Computed values

clean W(110), reaction Ti(NMe2)3* → Ti(NMe2)2* + NMe2* (further dissociation; following Ti(NMe2)4 → Ti(NMe2)3* + NMe2*; the grafted Ti is bonded to four W of the surface), 1.13 nm² cell | r2SCAN+rVV10 | Bader charge of reacting Ti (TS): 1.52 e | Bader charge of reacting N (TS): -1.18 e
clean (101) surface of anatase TiO2, ligand transfer O* + CF4 → O-CF3* + F*, which hands F to a top Ti atom (originally bonded to 5 O), 1.55 nm² cell | r2SCAN+rVV10 | q_Bader(Ti, reacting atom) at the TS: 2.38 e | q_Bader(O, reacting atom) at the TS: -1.05 e | q_Bader(C, reacting atom) at the TS: 2.50 e | q_Bader(F, reacting atom) at the TS: -0.63 e
clean Ta(110), reaction Ti(NMe2)3* → Ti(NMe2)2* + NMe2* (further dissociation; following Ti(NMe2)4 → Ti(NMe2)3* + NMe2*; the grafted Ti is bonded to three Ta of the surface), 1.23 nm² cell | r2SCAN+rVV10 (remark: a structure isn't fully relaxed; the starting surface has a lower form) | Bader charge of reacting Ti (TS): 1.37 e | Bader charge of reacting N (TS): -1.27 e